First-principles data

Crystal & Case & Method & Remark & Binding energy E_b of the nitrogen 1s level with respect to the vacuum level of the surface without adsorbates (calibrated to one measured line) [eV] & N 1s binding energy shift relative to the substrate peak [eV] \\
\hline
(10-10) surface of β-Si3N4 with NH2 and NH coverages of 4.5 and 4.5 nm⁻² & surface N atom (bonded to 2 H and Si, and to Al of the adsorbate; donating an H bond to N; level with the adsorbate-free surface's top heavy atom; one of 2 alike) beside intact adsorbed AlCl3, at a coverage of 0.76/nm² & HSE06 ΔSCF on r2SCAN+rVV10 geometries & its lab check passed, but had no case like this & 403.21 & 1.80 \\